DFT results

Task: estimate the HSE result for KHg(CN)2I (Cmcm).
Answer: theoretical E$_{g}$^dir 3.68 eV

Q: What does HSE give for SrHgSiS$_{4}$ (Ama2)?
A: The theoretical E$_{g}$^dir is 3.33 eV.

Q: What does HSE give for CsLuCdTe$_{3}$ (Cmcm)?
A: The theoretical E$_{g}$^dir is 2.26 eV.

Q: What does HSE give for InCl$_{3}$ (P6$_{3}$/mcm)?
A: The theoretical E$_{g}$^dir is 4.77 eV.

Q: What does r²SCAN+rVV10 give for SeO2 (P212121)?
A: The theoretical E$_{g}$^dir is 3.83 eV.

Task: estimate the HSE result for KReP2 (P63/mmc).
Answer: theoretical E$_{g}$^dir 1.26 eV

Q: What does HSE give for CaRe2O8 (P-3m1)?
A: The theoretical E$_{g}$^dir is 5.96 eV and the density ρ is 3.98 g cm⁻³.
In the lab, CaRe2O8 (phase not stated) shows a density of 4.94 g/cm³.

Q: What does r²SCAN give for Si2ON2 (Cmc21)?
A: The theoretical E$_{g}$^dir is 5.60 eV.